Calculated properties

LAK with a full core hole on r2SCAN geometries gives an O atom (neighbours Ga at 1.88 Å (which has 5 O), Ga at 1.88 Å (5 O), Ga at 1.97 Å (5 O)) in amorphous indium-gallium oxide (1:5 In:Ga) (quenched sample no. 4, free of defects, convolved with a 1 eV broadening function, energies calibrated on the observed peak of ZnO) (remark: such values missed their lab check; a learned potential made the glass) an E_onset (O K-edge, σ = 0.25 Mb) of 532.44 eV, a spectral centroid E_c of the oxygen K-edge absorption in the range 528 to 548 eV of 538.99 eV, an O K-edge XANES peak energy (peak 1 of 2) of 535.0 eV and an O K-edge absorption peak energy (2nd of 2 peaks) of 539.9 eV. r2SCAN with half a core hole gives an O atom (neighbours Ga at 1.85 Å (which has 5 O), Zn at 1.93 Å (4 O), Zn at 2.02 Å (4 O)) in amorphous gallium-zinc oxide (2:1 Ga:Zn) (quenched sample no. 5, free of defects, convolved with a 1 eV broadening function, energies calibrated on the observed peak of ZnO) (remark: such values missed their lab check; a learned potential made the glass) an E_onset (O K-edge, σ = 0.25 Mb) of 532.06 eV, a spectral centroid E_c of the oxygen K-edge absorption in the range 528 to 548 eV of 538.84 eV, an O K-edge XANES peak energy (peak 1 of 3) of 534.8 eV, an O K-edge absorption peak energy (2nd of 3 peaks) of 540.9 eV and an E_peak (O K-edge absorption, peak 3 of 3) of 543.4 eV. r2SCAN with a full core hole gives an O atom (neighbours Zn at 1.90 Å (which has 5 O), In at 2.09 Å (5 O), In at 2.13 Å (6 O), In at 2.25 Å (6 O)) in amorphous In-Zn oxide (In:Zn = 2:1) (defect-free, quenched sample 6, 1 eV broadening, energy scale calibrated to ZnO's measured peak) (remark: such values missed their lab check; a learned potential made the glass) an E_onset (O K-edge, σ = 0.25 Mb) of 531.93 eV, a spectral centroid E_c of the oxygen K-edge absorption in the range 528 to 548 eV of 538.55 eV, an O K-edge XANES peak energy (peak 1 of 2) of 533.6 eV and an O K-edge absorption peak energy (2nd of 2 peaks) of 538.2 eV. r2SCAN with half a core hole predicts that an O atom (neighbours Ga at 1.81 Å (which has 4 O), In at 2.07 Å (4 O), In at 2.42 Å (6 O); 2.03 Å from the defect) at an O vacancy (charge +2; the missing O was bonded to 1 In and 2 Ga; nearest metals Ga at 2.0 Å, In at 2.4 Å, Ga at 3.0 Å, Ga at 3.1 Å and Ga at 3.2 Å) in a-InGaZnO (In:Ga:Zn = 1:2:1) (1 eV broadening, energies calibrated against the measured ZnO peak) (remark: such values missed their lab check; a learned potential made the glass) has an E_onset (O K-edge, σ = 0.25 Mb) of 531.31 eV, a spectral centroid E_c of the oxygen K-edge absorption in the range 528 to 548 eV of 538.39 eV, an O K-edge XANES peak energy (peak 1 of 4) of 533.2 eV, an O K-edge absorption peak energy (2nd of 4 peaks) of 536.1 eV, an E_peak (O K-edge absorption, peak 3 of 4) of 538.4 eV and an O K-edge XANES peak energy (peak 4 of 4) of 543.8 eV. r2SCAN with half a core hole predicts that an O atom (neighbours Ga at 1.82 Å (which has 4 O), Zn at 1.90 Å (4 O), In at 2.21 Å (6 O), In at 2.63 Å (6 O)) in amorphous In-Ga-Zn oxide (In:Ga:Zn = 2:1:3) (defect-free, quenched sample 3, 1 eV broadening, energy scale calibrated to ZnO's measured peak) (remark: such values missed their lab check; a learned potential made the glass) has an E_onset (O K-edge, σ = 0.25 Mb) of 532.10 eV, a spectral centroid E_c of the oxygen K-edge absorption in the range 528 to 548 eV of 538.83 eV, an O K-edge XANES peak energy (peak 1 of 3) of 535.0 eV, an O K-edge absorption peak energy (2nd of 3 peaks) of 538.1 eV and an E_peak (O K-edge absorption, peak 3 of 3) of 545.6 eV. LAK with a full core hole on r2SCAN geometries gives an O atom (neighbours Ga at 1.84 Å (which has 4 O), In at 2.05 Å (5 O), Zn at 2.06 Å (5 O)) in a-InGaZnO (In:Ga:Zn = 1:4:1) (quench 6, defect-free, rearranged to lower energy, 1 eV broadening, energies calibrated to expt. ZnO peak) (remark: such values missed their lab check; a learned potential made the glass) an E_onset (O K-edge, σ = 0.25 Mb) of 531.53 eV, a spectral centroid E_c of the oxygen K-edge absorption in the range 528 to 548 eV of 538.67 eV, an O K-edge XANES peak energy (peak 1 of 3) of 534.6 eV, an O K-edge absorption peak energy (2nd of 3 peaks) of 539.8 eV and an E_peak (O K-edge absorption, peak 3 of 3) of 545.4 eV. r2SCAN with half a core hole predicts that an O atom (neighbours Ga at 1.93 Å (which has 4 O), In at 2.11 Å (5 O), In at 2.20 Å (5 O)) in a-InGaZnO₄ cooled at a rate of 3 × 10¹² K/s (quenched sample no. 6, free of defects, convolved with a 1 eV broadening function, energies calibrated on the observed peak of ZnO) (remark: such values missed their lab check; a learned potential made the glass) has an E_onset (O K-edge, σ = 0.25 Mb) of 531.10 eV, a spectral centroid E_c of the oxygen K-edge absorption in the range 528 to 548 eV of 538.68 eV, an O K-edge XANES peak energy (peak 1 of 5) of 532.6 eV, an O K-edge absorption peak energy (2nd of 5 peaks) of 535.0 eV, an E_peak (O K-edge absorption, peak 3 of 5) of 537.7 eV and an O K-edge XANES peak energy (peak 4 of 5) of 539.6 eV. r2SCAN with half a core hole gives an O atom (neighbours Ga at 1.84 Å (which has 4 O), Ga at 1.93 Å (5 O), Zn at 1.97 Å (4 O)) in amorphous gallium-zinc oxide (5:1 Ga:Zn) (quenched sample no. 4, free of defects, convolved with a 1 eV broadening function, energies calibrated on the observed peak of ZnO) (remark: such values missed their lab check; a learned potential made the glass) an E_onset (O K-edge, σ = 0.25 Mb) of 532.72 eV, a spectral centroid E_c of the oxygen K-edge absorption in the range 528 to 548 eV of 539.11 eV, an O K-edge XANES peak energy (peak 1 of 4) of 536.0 eV, an O K-edge absorption peak energy (2nd of 4 peaks) of 538.5 eV, an E_peak (O K-edge absorption, peak 3 of 4) of 541.9 eV and an O K-edge XANES peak energy (peak 4 of 4) of 544.8 eV. r2SCAN with half a core hole gives an O atom (neighbours Ga at 1.88 Å (which has 4 O), Zn at 1.96 Å (4 O), Zn at 2.09 Å (4 O), Zn at 2.18 Å (4 O); 2.66 Å from the defect) at an O vacancy (charge +2; the missing O was bonded to 1 Ga and 2 Zn; nearest metals Zn at 2.3 Å, Zn at 2.6 Å, Zn at 2.7 Å, Zn at 2.7 Å and Ga at 3.1 Å) in amorphous gallium-zinc oxide (1:5 Ga:Zn) (1 eV broadening, energies calibrated against the measured ZnO peak) (remark: such values missed their lab check; a learned potential made the glass; includes a lasting rearrangement of the glass) an E_onset (O K-edge, σ = 0.25 Mb) of 531.80 eV, a spectral centroid E_c of the oxygen K-edge absorption in the range 528 to 548 eV of 538.88 eV, an O K-edge XANES peak energy (peak 1 of 5) of 533.4 eV, an O K-edge absorption peak energy (2nd of 5 peaks) of 535.0 eV, an E_peak (O K-edge absorption, peak 3 of 5) of 536.3 eV and an O K-edge XANES peak energy (peak 4 of 5) of 537.8 eV. r2SCAN with a full core hole gives an O atom (of a hydroxyl; neighbours Ga at 1.95 Å (which has 5 O), Ga at 1.99 Å (5 O); H at 0.974 Å; 0.97 Å from the defect) at interstitial H (charge +1; as a hydroxyl; nearest metals Ga at 2.5 Å, Ga at 2.5 Å, Ga at 3.3 Å, Zn at 3.4 Å and Ga at 3.5 Å) in amorphous In-Ga-Zn oxide (In:Ga:Zn = 1:3:2) (1 eV broadening, energy scale calibrated to ZnO's measured peak) (remark: such values missed their lab check; a learned potential made the glass) an E_onset (O K-edge, σ = 0.25 Mb) of 533.90 eV, a spectral centroid E_c of the oxygen K-edge absorption in the range 528 to 548 eV of 539.40 eV, an O K-edge XANES peak energy (peak 1 of 2) of 536.2 eV and an O K-edge absorption peak energy (2nd of 2 peaks) of 544.6 eV. r2SCAN with half a core hole predicts that an O atom (neighbours Zn at 1.87 Å (which has 4 O), Ga at 1.97 Å (5 O), In at 2.13 Å (6 O), In at 2.34 Å (7 O)) in a-InGaZnO (In:Ga:Zn = 3:1:2) (quenched sample no. 6, free of defects, convolved with a 1 eV broadening function, energies calibrated on the observed peak of ZnO) (remark: such values missed their lab check; a learned potential made the glass) has an E_onset (O K-edge, σ = 0.25 Mb) of 532.18 eV, a spectral centroid E_c of the oxygen K-edge absorption in the range 528 to 548 eV of 539.17 eV, an O K-edge XANES peak energy (peak 1 of 3) of 534.3 eV, an O K-edge absorption peak energy (2nd of 3 peaks) of 540.6 eV and an E_peak (O K-edge absorption, peak 3 of 3) of 546.9 eV. LAK with a full core hole on r2SCAN geometries gives an O atom (neighbours Ga at 1.88 Å (which has 4 O), Ga at 1.90 Å (4 O), Ga at 1.91 Å (4 O); 2.08 Å from the defect) at an O vacancy (charge +2; the missing O was bonded to 3 Ga; nearest metals Ga at 2.0 Å, Ga at 2.1 Å, Ga at 2.2 Å, In at 3.2 Å and Ga at 3.7 Å) in amorphous In-Ga oxide (In:Ga = 1:2) (1 eV broadening, energy scale calibrated to ZnO's measured peak) (remark: such values missed their lab check; a learned potential made the glass; includes a lasting rearrangement of the glass) an E_onset (O K-edge, σ = 0.25 Mb) of 532.98 eV, a spectral centroid E_c of the oxygen K-edge absorption in the range 528 to 548 eV of 538.76 eV, an O K-edge XANES peak energy (peak 1 of 3) of 534.3 eV, an O K-edge absorption peak energy (2nd of 3 peaks) of 537.3 eV and an E_peak (O K-edge absorption, peak 3 of 3) of 546.4 eV. LAK with a full core hole on r2SCAN geometries predicts that an O atom (neighbours Ga at 1.83 Å (which has 4 O), Zn at 1.90 Å (3 O), Zn at 2.01 Å (4 O); 2.82 Å from the defect) at an O vacancy (charge 0; the missing O was bonded to 1 Ga and 3 Zn; nearest metals Zn at 1.5 Å, Ga at 1.7 Å, Zn at 2.0 Å, Zn at 3.1 Å and Zn at 3.2 Å) in amorphous gallium-zinc oxide (1:2 Ga:Zn) (1 eV broadening, energies calibrated against the measured ZnO peak) (remark: such values missed their lab check; a learned potential made the glass) has an E_onset (O K-edge, σ = 0.25 Mb) of 531.44 eV, a spectral centroid E_c of the oxygen K-edge absorption in the range 528 to 548 eV of 538.91 eV, an O K-edge XANES peak energy (peak 1 of 5) of 534.4 eV, an O K-edge absorption peak energy (2nd of 5 peaks) of 537.5 eV, an E_peak (O K-edge absorption, peak 3 of 5) of 540.5 eV and an O K-edge XANES peak energy (peak 4 of 5) of 543.3 eV. r2SCAN with half a core hole predicts that an O atom (neighbours Ga at 1.91 Å (which has 3 O), Ga at 1.98 Å (5 O), Zn at 2.03 Å (4 O), In at 2.29 Å (6 O); 2.97 Å from the defect) at an O vacancy (charge 0; the missing O was bonded to 1 In, 1 Ga and 1 Zn; nearest metals Ga at 1.6 Å, In at 1.6 Å, Zn at 2.0 Å, In at 3.3 Å and Zn at 3.4 Å) in a-InGaZnO (In:Ga:Zn = 2:1:2) (1 eV broadening, energies calibrated against the measured ZnO peak) (remark: such values missed their lab check; a learned potential made the glass) has an E_onset (O K-edge, σ = 0.25 Mb) of 531.93 eV, a spectral centroid E_c of the oxygen K-edge absorption in the range 528 to 548 eV of 539.17 eV, an O K-edge XANES peak energy (peak 1 of 2) of 533.8 eV and an O K-edge absorption peak energy (2nd of 2 peaks) of 540.5 eV. r2SCAN with half a core hole predicts that an O atom (neighbours Zn at 1.91 Å (which has 4 O), Zn at 2.01 Å (5 O), Zn at 2.06 Å (4 O), In at 2.12 Å (6 O)) in amorphous In-Zn oxide (In:Zn = 1:2) (defect-free, quenched sample 7, 1 eV broadening, energy scale calibrated to ZnO's measured peak) (remark: such values missed their lab check; a learned potential made the glass) has an E_onset (O K-edge, σ = 0.25 Mb) of 531.69 eV, a spectral centroid E_c of the oxygen K-edge absorption in the range 528 to 548 eV of 539.04 eV, an O K-edge XANES peak energy (peak 1 of 3) of 533.4 eV, an O K-edge absorption peak energy (2nd of 3 peaks) of 537.3 eV and an E_peak (O K-edge absorption, peak 3 of 3) of 546.6 eV. LAK with a full core hole on r2SCAN geometries gives an O atom (neighbours Zn at 1.98 Å (which has 4 O), Zn at 1.99 Å (4 O), Zn at 2.01 Å (4 O), In at 2.18 Å (3 O); 1.54 Å from the defect) at an O vacancy (charge 0; the missing O was bonded to 1 In, 1 Ga and 2 Zn; nearest metals In at 1.6 Å, Ga at 1.9 Å, Zn at 2.1 Å, Zn at 2.1 Å and Zn at 3.5 Å) in a-InGaZnO (In:Ga:Zn = 1:3:6) (1 eV broadening, energies calibrated against the measured ZnO peak) (remark: such values missed their lab check; a learned potential made the glass) an E_onset (O K-edge, σ = 0.25 Mb) of 531.73 eV, a spectral centroid E_c of the oxygen K-edge absorption in the range 528 to 548 eV of 538.48 eV, an O K-edge XANES peak energy (peak 1 of 3) of 534.8 eV, an O K-edge absorption peak energy (2nd of 3 peaks) of 542.0 eV and an E_peak (O K-edge absorption, peak 3 of 3) of 544.7 eV. r2SCAN with a full core hole gives an O atom (neighbours Ga at 1.80 Å (which has 4 O), Zn at 1.91 Å (5 O), Zn at 1.92 Å (4 O)) in a-InGaZnO (In:Ga:Zn = 3:2:1) (quenched sample no. 5, free of defects, convolved with a 1 eV broadening function, energies calibrated on the observed peak of ZnO) (remark: such values missed their lab check; a learned potential made the glass) an E_onset (O K-edge, σ = 0.25 Mb) of 532.49 eV, a spectral centroid E_c of the oxygen K-edge absorption in the range 528 to 548 eV of 538.58 eV, an O K-edge XANES peak energy (peak 1 of 2) of 535.6 eV and an O K-edge absorption peak energy (2nd of 2 peaks) of 539.6 eV. r2SCAN with a full core hole predicts that an O atom (neighbours In at 2.14 Å (which has 6 O), In at 2.20 Å (6 O), In at 2.20 Å (5 O), In at 2.24 Å (6 O)) in amorphous In-Ga-Zn oxide (In:Ga:Zn = 3:1:1) (defect-free, quenched sample 6, 1 eV broadening, energy scale calibrated to ZnO's measured peak) (remark: such values missed their lab check; a learned potential made the glass) has an E_onset (O K-edge, σ = 0.25 Mb) of 531.87 eV, a spectral centroid E_c of the oxygen K-edge absorption in the range 528 to 548 eV of 537.89 eV, an O K-edge XANES peak energy (peak 1 of 3) of 533.6 eV, an O K-edge absorption peak energy (2nd of 3 peaks) of 536.3 eV and an E_peak (O K-edge absorption, peak 3 of 3) of 538.6 eV. r2SCAN with half a core hole gives an O atom (neighbours In at 2.01 Å (which has 5 O), In at 2.08 Å (5 O), In at 2.09 Å (6 O)) in amorphous indium-zinc oxide (5:1 In:Zn) (quenched sample no. 1, free of defects, convolved with a 1 eV broadening function, energies calibrated on the observed peak of ZnO) (remark: such values missed their lab check; a learned potential made the glass) an E_onset (O K-edge, σ = 0.25 Mb) of 531.47 eV, a spectral centroid E_c of the oxygen K-edge absorption in the range 528 to 548 eV of 538.41 eV, an O K-edge XANES peak energy (peak 1 of 3) of 533.8 eV, an O K-edge absorption peak energy (2nd of 3 peaks) of 536.7 eV and an E_peak (O K-edge absorption, peak 3 of 3) of 543.0 eV. LAK with a full core hole on r2SCAN geometries gives an O atom (neighbours Ga at 1.86 Å (which has 4 O), Ga at 1.87 Å (4 O), Ga at 1.90 Å (4 O)) in amorphous Ga₂O₃ (quenched sample no. 7, free of defects, convolved with a 1 eV broadening function, energies calibrated on the observed peak of ZnO) (remark: such values missed their lab check; a learned potential made the glass) an E_onset (O K-edge, σ = 0.25 Mb) of 533.29 eV, a spectral centroid E_c of the oxygen K-edge absorption in the range 528 to 548 eV of 538.84 eV, an O K-edge XANES peak energy (peak 1 of 3) of 535.0 eV, an O K-edge absorption peak energy (2nd of 3 peaks) of 537.0 eV and an E_peak (O K-edge absorption, peak 3 of 3) of 546.8 eV. r2SCAN with half a core hole gives an O atom (neighbours Ga at 1.96 Å (which has 5 O), Zn at 1.98 Å (4 O), In at 2.07 Å (5 O), In at 2.48 Å (6 O)) in amorphous In-Ga-Zn oxide (In:Ga:Zn = 2:3:1) (defect-free, quenched sample 2, 1 eV broadening, energy scale calibrated to ZnO's measured peak) (remark: such values missed their lab check; a learned potential made the glass) an E_onset (O K-edge, σ = 0.25 Mb) of 531.45 eV, a spectral centroid E_c of the oxygen K-edge absorption in the range 528 to 548 eV of 538.96 eV, an O K-edge XANES peak energy (peak 1 of 3) of 535.7 eV, an O K-edge absorption peak energy (2nd of 3 peaks) of 538.3 eV and an E_peak (O K-edge absorption, peak 3 of 3) of 545.5 eV. r2SCAN with a full core hole predicts that an O atom (of a hydroxyl; neighbours Ga at 1.83 Å (which has 4 O), In at 2.18 Å (5 O); H at 0.986 Å; 0.99 Å from the defect) at interstitial H (charge +1; as a hydroxyl; nearest metals Ga at 2.3 Å, Ga at 2.5 Å, Zn at 2.6 Å, In at 2.7 Å and Zn at 3.2 Å) in a-InGaZnO (In:Ga:Zn = 2:2:1) (1 eV broadening, energies calibrated against the measured ZnO peak) (remark: such values missed their lab check; a learned potential made the glass) has an E_onset (O K-edge, σ = 0.25 Mb) of 533.56 eV, a spectral centroid E_c of the oxygen K-edge absorption in the range 528 to 548 eV of 539.57 eV, an O K-edge XANES peak energy (peak 1 of 2) of 534.7 eV and an O K-edge absorption peak energy (2nd of 2 peaks) of 539.4 eV. r2SCAN with half a core hole gives the mean spectrum of 64 random O atoms in amorphous gallium-zinc oxide (1:1 Ga:Zn) (defects: none, broadening: 1 eV, energy calibration: ZnO peak (expt.)) (remark: such values missed their lab check; a learned potential made the glass) an E_onset (O K-edge, σ = 0.25 Mb) of 532.43 eV, a spectral centroid E_c of the oxygen K-edge absorption in the range 528 to 548 eV of 539.09 eV and an E_peak of the O K-edge absorption (single peak) of 537.3 eV. r2SCAN with a full core hole predicts that an O atom (neighbours Ga at 1.93 Å (which has 6 O), Ga at 2.02 Å (5 O), In at 2.22 Å (6 O), In at 2.23 Å (6 O); 3.0 Å from the defect) at an O vacancy (charge +2; the missing O was bonded to 2 In and 1 Ga; nearest metals Ga at 2.0 Å, In at 2.2 Å, In at 2.6 Å, In at 3.0 Å and Ga at 3.4 Å) in amorphous indium-gallium oxide (2:1 In:Ga) (1 eV broadening, energies calibrated against the measured ZnO peak) (remark: such values missed their lab check; a learned potential made the glass) has an E_onset (O K-edge, σ = 0.25 Mb) of 531.95 eV, a spectral centroid E_c of the oxygen K-edge absorption in the range 528 to 548 eV of 538.74 eV, an O K-edge XANES peak energy (peak 1 of 3) of 533.1 eV, an O K-edge absorption peak energy (2nd of 3 peaks) of 534.4 eV and an E_peak (O K-edge absorption, peak 3 of 3) of 539.6 eV. LAK with a full core hole on r2SCAN geometries gives an O atom (neighbours In at 2.06 Å (which has 6 O), In at 2.08 Å (5 O), In at 2.14 Å (6 O); 3.62 Å from the defect) at an O vacancy (charge 0; the missing O was bonded to 4 Zn; nearest metals Zn at 1.5 Å, Zn at 1.6 Å, Zn at 1.7 Å, Zn at 2.9 Å and Zn at 3.2 Å) in a-InGaZnO (In:Ga:Zn = 5:1:6) (1 eV broadening, energies calibrated against the measured ZnO peak) (remark: such values missed their lab check; a learned potential made the glass) an E_onset (O K-edge, σ = 0.25 Mb) of 531.34 eV, a spectral centroid E_c of the oxygen K-edge absorption in the range 528 to 548 eV of 538.33 eV, an O K-edge XANES peak energy (peak 1 of 2) of 532.9 eV and an O K-edge absorption peak energy (2nd of 2 peaks) of 537.5 eV. r2SCAN with a full core hole gives an O atom (neighbours Zn at 1.98 Å (which has 4 O), In at 2.10 Å (5 O), In at 2.26 Å (5 O), In at 2.28 Å (5 O)) in a-InGaZnO (In:Ga:Zn = 5:1:3) (quenched sample no. 5, free of defects, convolved with a 1 eV broadening function, energies calibrated on the observed peak of ZnO) (remark: such values missed their lab check; a learned potential made the glass) an E_onset (O K-edge, σ = 0.25 Mb) of 531.61 eV, a spectral centroid E_c of the oxygen K-edge absorption in the range 528 to 548 eV of 538.32 eV, an O K-edge XANES peak energy (peak 1 of 2) of 533.6 eV and an O K-edge absorption peak energy (2nd of 2 peaks) of 539.1 eV.